Computed values

TiHfCN (space group R3m, #160) was studied in PBEsol, where its average DOS within approximately ±0.2 eV of the Fermi level equals 0.297 states/eV per atom and its average vF equals 6.681 10⁵ m/s.

Within PBE, SbAl₃P₃As (space group Pmm2, #25) is found to have an average DOS within approximately ±0.2 eV of the Fermi level of 0.223 states/eV per atom.

Within LDA, Ir3CoAl6 (space group P3m1) is found to have an average DOS within approximately ±0.2 eV of the Fermi level of 0.574 states/eV per atom.

KHgCl₃ (space group Pm-3m, #221) was studied in TPSS, where its average DOS within approximately ±0.2 eV of the Fermi level equals 0.060 states/eV per atom.

Within LDA, CaMoS₂Cl (space group I-4m2, #119) (uniaxial strain ∥ [100]: -3%) is found to have an average DOS within approximately ±0.2 eV of the Fermi level of 0.535 states/eV per atom and an applied uniaxial stress (σ > 0 for tension) of -1.837 GPa.

Within TPSS, δ-TaN (space group Fm-3m) is found to have an average DOS within approximately ±0.2 eV of the Fermi level of 0.418 states/eV per atom.

AgCuNiBi (space group F-43m, #216) was studied in PBEsol, where its average DOS within approximately ±0.2 eV of the Fermi level equals 0.363 states/eV per atom, its average vF equals 5.876 10⁵ m/s, its elastic modulus C11 equals 114.0 GPa, its elastic modulus C12 equals 112.4 GPa and its elastic modulus C44 equals 0.19 GPa.

MoPAs (space group Cmc2₁, #36) (uniaxial ε_[100] = +3.6%, ε⊥ = 0) was studied in r2SCAN, where its average DOS within approximately ±0.2 eV of the Fermi level equals 0.193 states/eV per atom, its strain energy per atom equals 17.06 meV per atom and its applied uniaxial stress (σ > 0 for tension) equals 9.380 GPa.

Within PBEsol, CuCo2AlO4 (space group C2/m) (at 6 GPa) is found to have an average DOS within approximately ±0.2 eV of the Fermi level of 0.349 states/eV per atom.

TaIrSi₂ (space group Pmn2₁, #31) was studied in PBEsol, where its average DOS within approximately ±0.2 eV of the Fermi level equals 0.403 states/eV per atom.

V₂MnCo (space group P4/mmm, #123) was studied in vdW-DF-cx, where its average DOS within approximately ±0.2 eV of the Fermi level equals 1.002 states/eV per atom, its average vF equals 2.373 10⁵ m/s, its spin polarisation in the vicinity of the Fermi level equals 26.13 % and its largest local magnetic moment (spin contribution) equals 0.911 μ_B.

TaNb₃N₄ (space group P-6m2, #187) was studied in LAK, where its average DOS within approximately ±0.2 eV of the Fermi level equals 0.043 states/eV per atom.

Within PBE, Ba₂Sn₂Se₃Te₃ (space group P-6m2, #187) is found to have an average DOS within approximately ±0.2 eV of the Fermi level of 0.391 states/eV per atom.

La₂NiGaSb₄ (space group P-4m2, #115) was studied in r2SCAN, where its average DOS within approximately ±0.2 eV of the Fermi level equals 0.356 states/eV per atom.

Within PW91, BaSnN₃ (space group Pm-3m, #221) (6 GPa) is found to have an average DOS within approximately ±0.2 eV of the Fermi level of 1.110 states/eV per atom.

Within r2SCAN, Ru₂N (space group R-3m, #166) is found to have an average DOS within approximately ±0.2 eV of the Fermi level of 1.048 states/eV per atom and an average vF of 4.361 10⁵ m/s.